First-principles data

compound  space group  functional  splitting of the top two valence bands [eV]
Rb2BeGeBr6  R3  r2SCAN+rVV10  0.87